compound, system, functional, remark, result
amorphous InGaZnO4, "In atom (bonded to 6 O; 3.43 Å from the defect) at interstitial H (charge -1; as H on metal; nearest metals Ga at 1.8 Å, In at 2.0 Å, Zn at 2.3 Å, Ga at 2.9 Å and In at 3.2 Å)", LAK on r2SCAN geometries, "such values missed their lab check, which had only other elements; a learned potential made the glass; usually not the lowest form at this charge; includes a lasting rearrangement of the glass", C_Q(¹¹⁵In) 118 MHz
amorphous In2O3, "In atom (bonded to 5 O and 1 H; to 6 O without the defect; 2.18 Å from the defect) at an O vacancy holding two H (charge 0; as two H on metals; the missing O was bonded to 4 In; nearest metals In at 2.0 Å, In at 2.2 Å, In at 2.3 Å, In at 2.6 Å and In at 3.7 Å)", r2SCAN, "such values missed their lab check, which had only other elements; a learned potential made the glass", C_Q(¹¹⁵In) 199 MHz; η (EFG) 0.48
a-InGaO (In:Ga = 3:1), "In atom (bonded to 5 O; 3.40 Å from the defect) at an O vacancy holding one H (charge +1; as H on metal; the missing O was bonded to 1 In and 2 Ga; nearest metals Ga at 1.8 Å, Ga at 2.2 Å, In at 2.3 Å, In at 3.2 Å and Ga at 3.2 Å)", r2SCAN, "such values missed their lab check, which had only other elements; a learned potential made the glass", C_Q(¹¹⁵In) 224 MHz; η (EFG) 0.62